DFT results

Si(111) slab whose topmost Si atoms each carry one H, reaction Si-H* + ZrCl4 → Si-ZrCl3* + HCl (ligand exchange on a hydrogen-ended surface), slab area 1.15 nm² per cell / rev-vdW-DF2//r²SCAN+rVV10 (remark: not checked against measurements) / adsorption energy before reaction (negative if bound): -0.40 eV / reaction energy (from the separated reactants to the separated products): 1.34 eV / reaction energy (from the separated reactants to the adsorbed products, before desorption): 1.19 eV / desorption energy of the gaseous product: 0.15 eV
fluorine-terminated (0001) surface of α-quartz SiO₂ (9.7 F atoms per nm²), etch step (*O)SiF3 + CF2(g) → SiF3-CF2-*O (CF2 inserting into the Si-O back bond; once the site has reacted with 1 HF), supercell cross-section 1.44 nm² / RPBE//r²SCAN+rVV10 (remark: not checked against measurements) / adsorption energy before reaction (negative if bound): 0.09 eV / reaction energy (from the separated reactants to the product): 0.05 eV